Calculated properties

We ran AM05 on CaY₂O₄ [#227] and found that its Poisson's ratio (Hill average) is 0.318, its longitudinal speed of sound in a polycrystal is 6.414 km/s, its transverse speed of sound in a polycrystal is 3.313 km/s and its elastic Debye temperature is 440.9 K.